r2SCAN+rVV10 gives copper tungsten sulfide (001)/GST124(0001) an ideal work of separation of 0.285 J/m^2, a minimum atom–atom distance between film and substrate of 3.57 angstrom and an interface dipole barrier of 0.107 eV.

r2SCAN+rVV10 gives monolayer lanthanum oxybromide stacked on monolayer zirconium nitride bromide an interfacial binding energy (Eb) of 11.5 meV/Å², a d_int of 3.48 angstrom and an interfacial dipole step ΔV of 0.000211 eV.

r2SCAN+rVV10 predicts that molybdenum monocarbide (11-20)/MgPSe3(0001) (remark: this method failed a lab check: work of separation) has an ideal work of separation of 1.31 J/m^2.

r2SCAN+rVV10 gives tungsten disilicide (001)/lithium fluoride (100) (remark: this method failed a lab check: work of separation) an ideal work of separation of 0.369 J/m^2.

r2SCAN+rVV10 with HSE06 band edges gives rhodium(100)/titanium dioxide (112) (I41/amd) (remark: this method failed a lab check: a barrier's change between two metals on one substrate) an n-type SBH of 0.438 eV and a p-type SBH of 3.15 eV. In experiments on Rh on TiO2 (rutile), the Schottky barrier for electrons is 0.6 eV (n-type, in air).

r2SCAN+rVV10 predicts that HfNCl on WTe2 has an interfacial binding energy (Eb) of 14.6 meV/Å², a d_int of 3.63 angstrom and an interfacial dipole step ΔV of -0.105 eV.

r2SCAN+rVV10 with HSE06 band edges predicts that monolayer yttrium oxybromide stacked on monolayer MoxW1−xSe2 (x = 0.25) has a CBO (top layer − the bottom layer) of 1.45 eV.

r2SCAN with HSE06 band edges gives ruthenium dioxide on indium phosphide (001) (remark: this method failed a lab check: a barrier's change between two contacts on one III–V crystal; this method failed a lab check: a barrier's change between two nitrides or other such compounds on Si or Ge) an n-type SBH of -0.0488 eV and a p-type SBH of 1.38 eV.

r2SCAN+rVV10 predicts that Fm-3m K2SiF6(111) on P63/mmc MoSe2(0001) has an ideal work of separation of 0.221 J/m^2, a minimum atom–atom distance between film and substrate of 3.31 angstrom and an interface dipole barrier of -0.349 eV.

r2SCAN+rVV10 with HSE06 band edges predicts that P-3m1 ThCu2P2(0001) on R-3c Al2O3(0001) has a VBO (film − the substrate) of 2.51 eV and a CBO (film − the substrate) of -5.34 eV.

r²SCAN gives Mg on InAs(001) an interface energy per unit area of -0.521 J/m^2.

r2SCAN+rVV10 gives terbium oxytelluride (101)/molybdenum diselenide (0001) an ideal work of separation of 0.530 J/m^2, a minimum atom–atom distance between film and substrate of 3.06 angstrom and an interface dipole barrier of -1.46 eV.

HSE06 + SOC predicts that the Al0.75Ga0.25As0.5P0.5/In0.75Al0.25As0.0625P0.9375 heterojunction, coherently strained to (001)-oriented GaAs has a CBO (second layer − the first layer) of 0.127 eV, a VBO (first layer − the second layer) of -0.101 eV, a computed band gap Eg of the first layer of 1.90 eV and a computed band gap Eg of the second layer of 1.92 eV.

r2SCAN+rVV10 gives molybdenum phosphide (0001)/hexagonal cobalt(0001), fit 2 an ideal work of separation of 4.90 J/m^2, a minimum atom–atom distance between film and substrate of 2.43 angstrom and a V_CPD of -0.867 eV.

r2SCAN+rVV10 with HSE06 band edges gives tetragonal zirconia(001) with a zinc oxide (10-10) overlayer a VBO (film − the substrate) of 1.36 eV and a CBO (film − the substrate) of -1.81 eV.

r2SCAN+rVV10 with HSE06 band edges predicts that TiRu(100)/tetragonal zirconia(001), fit 4 (remark: this method failed a lab check: a barrier's change between two metals on one substrate) has an n-type SBH of 1.22 eV and a p-type SBH of 4.47 eV.

r2SCAN+rVV10 predicts that chromium aluminum carbide (10-10)/lanthanum fluoride selenide (10-10), fit 2 has a minimum atom–atom distance between film and substrate of 1.78 angstrom and an interface dipole barrier of 0.792 eV.

r2SCAN+rVV10 gives tin(101)/titanium(0001) an ideal work of separation of 2.87 J/m^2, a minimum atom–atom distance between film and substrate of 2.76 angstrom and a V_CPD of -0.605 eV.

r2SCAN+rVV10 predicts that the ruthenium(11-20)/1L bismuth telluride junction (remark: the sheet didn't stay whole) has an unrelaxed work of adhesion of 3.80 J/m^2, an interlayer spacing at the contact of 1.67 angstrom, a contact work function of 4.47 eV and a ΔE_vac on adding the sheet of 0.0567 eV.

r2SCAN+rVV10 gives scandium borate (10-11)/disilicon dinitride oxide (110) an ideal work of separation of 1.77 J/m^2, a minimum atom–atom distance between film and substrate of 1.62 angstrom and an interface dipole barrier of -1.37 eV.

r2SCAN+rVV10 predicts that iridium oxide (110)/CaPtO3(011) has a minimum atom–atom distance between film and substrate of 2.04 angstrom and an interface dipole barrier of -0.230 eV.

r2SCAN+rVV10 with HSE06 band edges gives copper indium diselenide (110) with a KSmS2(10-14) overlayer (remark: 4f levels left out) a VBO (film − the substrate) of -1.22 eV and a CBO (film − the substrate) of 1.13 eV.

r²SCAN gives Ti8ON7 (Fm-3m) a negative of the reaction energy with solid Cu of 0.00 eV per Cu atom and a first-step copper uptake by weight of starting material of 0.0 %.

r2SCAN+rVV10 gives molybdenum(110) deposited on yttrium orthosilicate (001) (remark: this method failed a lab check: a work of adhesion's change between two substrates) an ideal work of separation of 1.42 J/m^2, an adhesion work (no more than twice the surface energy of the metal) of 1.42 J/m^2 and a contact angle θ of 125 degrees.

r2SCAN+rVV10 predicts that gold(111)/pentatantalum trisilicide (110) has an ideal work of separation of 3.56 J/m^2, a minimum atom–atom distance between film and substrate of 2.47 angstrom and a V_CPD of 1.05 eV.

r2SCAN+rVV10 gives cesium lead fluoride (100)/indium monoselenide (0001) (P-6m2) an ideal work of separation of 0.204 J/m^2, a minimum atom–atom distance between film and substrate of 3.34 angstrom and an interface dipole barrier of -0.363 eV.

r²SCAN predicts that spinel zinc chromite has a total magnetic moment per atom of 0.00 μB/atom.

r2SCAN+rVV10 with HSE06 band edges predicts that rhenium(10-10)/copper gallium telluride (110) (remark: this method failed a lab check: a barrier's change between two metals on one substrate) has an n-type SBH of 0.660 eV and a p-type SBH of 0.540 eV.

r2SCAN+rVV10 gives platinum manganese (110)/thorium dioxide (110) (remark: this method failed a lab check: work of separation) an ideal work of separation of 1.62 J/m^2.

r2SCAN+rVV10 gives aluminum(111)/potassium auride oxide (110) a minimum atom–atom distance between film and substrate of 3.49 angstrom and an interface dipole barrier of 2.33 eV.

r2SCAN+rVV10 with HSE06 band edges gives yttrium monoselenide (100)/sodium bismuthate (0001) (remark: this method failed a lab check: a barrier's change between two metals on one substrate) an n-type SBH of -0.764 eV and a p-type SBH of 3.40 eV.

r2SCAN+rVV10 predicts that Pmmn RuB2(001) on P63/mmc WS2(0001) (remark: this method failed a lab check: work of separation) has an ideal work of separation of 1.34 J/m^2.